Computed values

| Formula | System | Method | Remark | +2/+1 trap level above the valence band edge of 4H-SiC [eV] | E_CBM − ε(+2/+1) in 4H-SiC [eV] | (+2/+1) charge transition level above the VBM of amorphous SiO2 [eV] | Thermodynamic transition level (+2/+1), energy below the conduction band minimum of amorphous SiO2 [eV] | +1/0 trap level above the valence band edge of 4H-SiC [eV] | E_CBM − ε(+1/0) in 4H-SiC [eV] |
|---|---|---|---|---|---|---|---|---|---|
| Si vacancy near the interface of SiO2 on 4H-SiC(11-20) | 4-fold C-coordinated site in 4H-SiC, 5.3 Å away from interface 2 | HSE06 | one site in one model; the defect moves or rebonds away from this site; this method missed its lab check | 1.27 | 1.87 | 3.39 | 4.08 | 1.93 | 1.21 |